Computed values

Task: estimate the transition-state theory on optB88-vdW//r2SCAN+rVV10 (no better than guessing on published processes) result for the initial uptake of (diisopropylamino)silane with no inhibitor on clean W(110) vs. amorphous SiO$_2$ with 4.1 OH/nm² (p$_{precursor}$ = 10 Pa) (remark: r2SCAN+rVV10 missed its lab check on sticking probabilities; first steps on ideal surfaces, not a film's selectivity; one patch of a glass that a learned potential made; the reference surface relaxed to a lower form; the slab has a lower form; this approach missed its lab check on selectivity; uptake on W(110) may be too high).
Answer: lg of the substrate-to-substrate uptake rate ratio, W(110) divided by SiO$_2$, T = 150 °C 0.0, lg of the substrate-to-substrate uptake rate ratio, W(110) divided by SiO$_2$, T = 250 °C 0.0 and lg of the substrate-to-substrate uptake rate ratio, W(110) divided by SiO$_2$, T = 350 °C 0.1